According to DFT-r2SCAN, BaSrMgAs₂ (Cmc2₁) has a maximum first-shell bond length around strontium of 3.361 Å.
At the BLYP level, LaPtNi (Imma) (remark: doubtful: it includes the strain energy of another functional's geometry) shows a ΔHf of -0.7 eV atom⁻¹.